Calculated properties

| compound | case | functional | remark | result |
|---|---|---|---|---|
| gas-phase reaction HfCl4(PH3) → HfCl4 + PH3 | - | a collision-limit estimate on CCSD(T)//PBE0-D3(BJ) | not checked against measurements; at the collision or kT/h limit | upper bound on log10(k∞/s⁻¹) at 300 °C 13.1 |
| gas-phase reaction Ta(NtBu)F3 → Ta(NtBu)F2 + F | - | a collision-limit estimate on CCSD(T)//PBE0-D3(BJ) | not checked against measurements | upper bound on log10(k∞/s⁻¹) at 200 °C -50.4; upper bound on log10(k∞/s⁻¹) at 300 °C -38.4; upper bound on log10(k∞/s⁻¹) at 400 °C -30.0 |
| the gas-phase reaction Zn(acac)2(NMe3) → Zn(acac)2 + NMe3 | acac: acetylacetonato | a collision-limit estimate on ωB97M(2)//PBE0-D3(BJ) | not checked against measurements | upper bound on log10(k∞/s⁻¹) at 200 °C 11.7; upper bound on log10(k∞/s⁻¹) at 300 °C 12.7 |
| gas-phase reaction ZnMe(OCH2CF3) → ZnMe + OCH2CF3 | - | a collision-limit estimate on PBE0-D3(BJ) | not checked against measurements | upper bound on log10(k∞/s⁻¹) at 200 °C -22.4; upper bound on log10(k∞/s⁻¹) at 300 °C -15.3; upper bound on log10(k∞/s⁻¹) at 400 °C -10.3 |
| gas-phase reaction ScCl → Sc + Cl | - | a collision-limit estimate on ωB97M-V//PBE0-D3(BJ) | not checked against measurements; spin-contaminated; a ground state's spin is unsure | upper bound on log10(k∞/s⁻¹) at 200 °C -33.1; upper bound on log10(k∞/s⁻¹) at 300 °C -24.6; upper bound on log10(k∞/s⁻¹) at 400 °C -18.7 |
| gas-phase reaction SbCl3(SMe2) → SbCl3 + Me2S | - | a collision-limit estimate on PBE0-D3(BJ) | not checked against measurements | upper bound on log10(k∞/s⁻¹) at 200 °C 12.7 |
| gas-phase reaction SnEt4 → SnEt3 + Et | - | a collision-limit estimate on CCSD(T)//PBE0-D3(BJ) | not checked against measurements | upper bound on log10(k∞/s⁻¹) at 200 °C -10.0; upper bound on log10(k∞/s⁻¹) at 300 °C -4.7; upper bound on log10(k∞/s⁻¹) at 400 °C -1.0 |
| the gas-phase reaction ScCp2(OEt) → ScCp2 + OEt | - | a collision-limit estimate on ωB97M-V//PBE0-D3(BJ) | not checked against measurements; unsure, as CCSD(T) disagrees | upper bound on log10(k∞/s⁻¹) at 200 °C -27.3; upper bound on log10(k∞/s⁻¹) at 300 °C -19.0; upper bound on log10(k∞/s⁻¹) at 400 °C -13.2 |
| gas-phase reaction HfH(NMe2)3 → Hf(NMe2)3 + H | - | a collision-limit estimate on PBE0-D3(BJ) | not checked against measurements | upper bound on log10(k∞/s⁻¹) at 200 °C -19.9; upper bound on log10(k∞/s⁻¹) at 300 °C -13.5; upper bound on log10(k∞/s⁻¹) at 400 °C -9.0 |
| gas-phase reaction Ga(dmae) → Ga + dmae | dmae: 2-dimethylaminoethoxo | a collision-limit estimate on CCSD(T)//PBE0-D3(BJ) | not checked against measurements | upper bound on log10(k∞/s⁻¹) at 200 °C -31.7; upper bound on log10(k∞/s⁻¹) at 300 °C -23.2; upper bound on log10(k∞/s⁻¹) at 400 °C -17.2 |
| gas-phase reaction W(CO)5(CNMe) → W(CO)5 + CNMe | CNMe: methyl isocyanide | a collision-limit estimate on ωB97M-V//PBE0-D3(BJ) | not checked against measurements | upper bound on log10(k∞/s⁻¹) at 200 °C -4.1; upper bound on log10(k∞/s⁻¹) at 300 °C -0.2; upper bound on log10(k∞/s⁻¹) at 400 °C 2.6 |
| gas-phase reaction Zn(NCO)2 → Zn(NCO) + NCO | - | a collision-limit estimate on r2SCAN-D4//PBE0-D3(BJ) | not checked against measurements | upper bound on log10(k∞/s⁻¹) at 200 °C -27.0; upper bound on log10(k∞/s⁻¹) at 300 °C -19.1; upper bound on log10(k∞/s⁻¹) at 400 °C -13.5 |
| gas-phase reaction In(dmae) → In + dmae | dmae: 2-dimethylaminoethoxo | a collision-limit estimate on CCSD(T)//PBE0-D3(BJ) | not checked against measurements; spin-orbit coupling is treated only roughly | upper bound on log10(k∞/s⁻¹) at 200 °C -25.4; upper bound on log10(k∞/s⁻¹) at 300 °C -18.0; upper bound on log10(k∞/s⁻¹) at 400 °C -12.8 |
| gas-phase reaction GeF2 → GeF + F | - | a collision-limit estimate on PBE0-D3(BJ) | not checked against measurements | upper bound on log10(k∞/s⁻¹) at 200 °C -42.8; upper bound on log10(k∞/s⁻¹) at 300 °C -32.5; upper bound on log10(k∞/s⁻¹) at 400 °C -25.2 |
| gas-phase reaction AsPhCl2 → AsCl2 + Ph | - | a collision-limit estimate on PBE0-D3(BJ) | not checked against measurements | upper bound on log10(k∞/s⁻¹) at 200 °C -13.1; upper bound on log10(k∞/s⁻¹) at 300 °C -7.4; upper bound on log10(k∞/s⁻¹) at 400 °C -3.5 |
| gas-phase reaction MoCl2(NH2)3 → MoCl2(NH2)2 + NH2 | - | a collision-limit estimate on PBE0-D3(BJ) | not checked against measurements | upper bound on log10(k∞/s⁻¹) at 200 °C -9.0; upper bound on log10(k∞/s⁻¹) at 300 °C -4.0; upper bound on log10(k∞/s⁻¹) at 400 °C -0.6 |
| gas-phase reaction InCl2Br → InCl2 + Br | - | a collision-limit estimate on ωB97M-V//PBE0-D3(BJ) | not checked against measurements | upper bound on log10(k∞/s⁻¹) at 200 °C -16.9; upper bound on log10(k∞/s⁻¹) at 300 °C -11.0; upper bound on log10(k∞/s⁻¹) at 400 °C -6.9 |
| gas-phase reaction Si(NMe2)3(O2CH) → Si(NMe2)3 + O2CH | - | a collision-limit estimate on r2SCAN-D4//PBE0-D3(BJ) | not checked against measurements | upper bound on log10(k∞/s⁻¹) at 200 °C -32.1; upper bound on log10(k∞/s⁻¹) at 300 °C -23.0; upper bound on log10(k∞/s⁻¹) at 400 °C -16.6 |
| gas-phase reaction ReCp(CO)2(PMe3) → ReCp(CO)(PMe3) + CO | - | a collision-limit estimate on ωB97M(2)//PBE0-D3(BJ) | not checked against measurements; a ground state's spin is unsure | upper bound on log10(k∞/s⁻¹) at 200 °C -15.8; upper bound on log10(k∞/s⁻¹) at 300 °C -9.8; upper bound on log10(k∞/s⁻¹) at 400 °C -5.6 |
| gas-phase reaction MoCl(NMe2)4 → MoCl(NMe2)3 + NMe2 | - | a collision-limit estimate on PBE0-D3(BJ) | not checked against measurements | upper bound on log10(k∞/s⁻¹) at 200 °C -0.1; upper bound on log10(k∞/s⁻¹) at 300 °C 3.2; upper bound on log10(k∞/s⁻¹) at 400 °C 5.5 |
| gas-phase reaction AlMe2(NH2) → AlMe(NH2) + Me | - | a collision-limit estimate on PBE0-D3(BJ) | not checked against measurements | upper bound on log10(k∞/s⁻¹) at 200 °C -18.7; upper bound on log10(k∞/s⁻¹) at 300 °C -12.2; upper bound on log10(k∞/s⁻¹) at 400 °C -7.6 |
| gas-phase reaction MoF5(OtBu) → MoF5 + OtBu | - | a collision-limit estimate on ωB97M(2)//PBE0-D3(BJ) | not checked against measurements | upper bound on log10(k∞/s⁻¹) at 200 °C -13.1; upper bound on log10(k∞/s⁻¹) at 300 °C -7.4; upper bound on log10(k∞/s⁻¹) at 400 °C -3.4 |
| gas-phase reaction Ru(hfac)2(CO)2 → Ru(hfac)(CO)2 + hfac | hfac: hexafluoroacetylacetonato | a collision-limit estimate on PBE0-D3(BJ) | not checked against measurements | upper bound on log10(k∞/s⁻¹) at 200 °C -13.3; upper bound on log10(k∞/s⁻¹) at 300 °C -7.1; upper bound on log10(k∞/s⁻¹) at 400 °C -2.7 |
| gas-phase reaction TiCl3Br → TiCl2Br + Cl | - | a collision-limit estimate on ωB97M-V//PBE0-D3(BJ) | not checked against measurements | upper bound on log10(k∞/s⁻¹) at 200 °C -21.3; upper bound on log10(k∞/s⁻¹) at 300 °C -14.6; upper bound on log10(k∞/s⁻¹) at 400 °C -9.9 |
| gas-phase reaction GaH2(OMe) → GaH(OMe) + H | - | a collision-limit estimate on r2SCAN-D4//PBE0-D3(BJ) | not checked against measurements | upper bound on log10(k∞/s⁻¹) at 200 °C -18.6; upper bound on log10(k∞/s⁻¹) at 300 °C -12.4; upper bound on log10(k∞/s⁻¹) at 400 °C -8.1 |
| gas-phase reaction GaCl3(SMe2) → GaCl3 + Me2S | - | a collision-limit estimate on ωB97M(2)//PBE0-D3(BJ) | not checked against measurements | upper bound on log10(k∞/s⁻¹) at 200 °C 5.7; upper bound on log10(k∞/s⁻¹) at 300 °C 7.8; upper bound on log10(k∞/s⁻¹) at 400 °C 9.3 |
| gas-phase reaction AlCl2(acac) → AlCl2 + acac | acac: acetylacetonato | a collision-limit estimate on ωB97M(2)//PBE0-D3(BJ) | not checked against measurements | upper bound on log10(k∞/s⁻¹) at 200 °C -43.5; upper bound on log10(k∞/s⁻¹) at 300 °C -32.3; upper bound on log10(k∞/s⁻¹) at 400 °C -24.4 |
| the gas-phase reaction SeMeEt → SeMe + Et | - | a collision-limit estimate on ωB97M-V//PBE0-D3(BJ) | not checked against measurements | upper bound on log10(k∞/s⁻¹) at 200 °C -8.8; upper bound on log10(k∞/s⁻¹) at 300 °C -4.0; upper bound on log10(k∞/s⁻¹) at 400 °C -0.6 |
| gas-phase reaction AlCpMe2 → AlCpMe + Me | - | a collision-limit estimate on ωB97M-V//PBE0-D3(BJ) | not checked against measurements | upper bound on log10(k∞/s⁻¹) at 200 °C -18.8; upper bound on log10(k∞/s⁻¹) at 300 °C -12.3; upper bound on log10(k∞/s⁻¹) at 400 °C -7.8 |
| gas-phase reaction Ru(allyl)2(cod) → Ru(allyl)(cod) + allyl | cod: 1,5-cyclooctadiene | a collision-limit estimate on r2SCAN-D4//PBE0-D3(BJ) | not checked against measurements | upper bound on log10(k∞/s⁻¹) at 200 °C -2.6; upper bound on log10(k∞/s⁻¹) at 300 °C 1.6; upper bound on log10(k∞/s⁻¹) at 400 °C 4.5 |
| gas-phase reaction BiF2 → BiF + F | - | a collision-limit estimate on r2SCAN-D4//PBE0-D3(BJ) | not checked against measurements; spin-orbit coupling is treated only roughly | upper bound on log10(k∞/s⁻¹) at 200 °C -25.2; upper bound on log10(k∞/s⁻¹) at 300 °C -18.1; upper bound on log10(k∞/s⁻¹) at 400 °C -13.1 |
| gas-phase reaction Te(hmds)2 → Te(hmds) + hmds | hmds: bis(trimethylsilyl)amido | a collision-limit estimate on PBE0-D3(BJ) | not checked against measurements | upper bound on log10(k∞/s⁻¹) at 200 °C -3.1; upper bound on log10(k∞/s⁻¹) at 300 °C 1.4; upper bound on log10(k∞/s⁻¹) at 400 °C 4.5 |